Calculated properties

Within r²SCAN, orthorhombic YbMgAu (Pnma) is found to have a states at the Fermi level of 0.74 per eV per atom.
Within r2SCAN+rVV10, orthorhombic Ba$_{2}$LaSnSe$_{5}$ (Cmc2$_{1}$) is found to have a states at the Fermi level of 0.064 per eV per atom.
hexagonal NaBa$_{3}$Ru$_{2}$O$_{9}$ (P6$_{3}$/mmc) was studied in r²SCAN, where its states at the Fermi level equals 0.31 per eV per atom.
Within r²SCAN, orthorhombic TiIrAu (Cmcm) is found to have a states at the Fermi level of 0.37 per eV per atom.
orthorhombic Hf$_{3}$InP (Cmcm) was studied in r²SCAN, where its states at the Fermi level equals 0.62 per eV per atom.
Within r²SCAN, BaNi2Si (Pmmn) is found to have a states at the Fermi level of 0.41 per eV per atom.
Within r²SCAN, orthorhombic Nb$_{8}$Ga (Fmmm) is found to have a states at the Fermi level of 0.87 per eV per atom.
monoclinic ordered NbW$_{2.5}$Mo$_{2.5}$ (C2/m) was studied in r²SCAN, where its states at the Fermi level equals 0.43 per eV per atom.
Within r²SCAN, orthorhombic Sc$_{3}$Cu$_{6}$Ga$_{5}$ (Immm) is found to have a states at the Fermi level of 0.48 per eV per atom.
Within r²SCAN, monoclinic Ni$_{4}$Cu$_{2}$Al (P2$_{1}$/m) is found to have a states at the Fermi level of 0.73 per eV per atom.
monoclinic Ba$_{2}$ZnSn (P2$_{1}$/m) was studied in r²SCAN, where its states at the Fermi level equals 0.16 per eV per atom.
Within r²SCAN, orthorhombic Ho$_{2}$Ni$_{2}$In (Cmmm) is found to have a states at the Fermi level of 0.50 per eV per atom.
hexagonal LaRh$_{6}$Ge$_{3}$Sb (P-6m2) was studied in r²SCAN, where its states at the Fermi level equals 0.40 per eV per atom.
Within r²SCAN, tetragonal Pd$_{2}$Pt$_{9}$Zn (P4/mmm) is found to have a states at the Fermi level of 1.31 per eV per atom.
Within r²SCAN, tetragonal Ni$_{5}$CuAl$_{2}$ (I4/mmm) is found to have a states at the Fermi level of 0.49 per eV per atom.
monoclinic Am$_{4}$NiCu$_{3}$ (Pm) was studied in r²SCAN, where its states at the Fermi level equals 0.78 per eV per atom.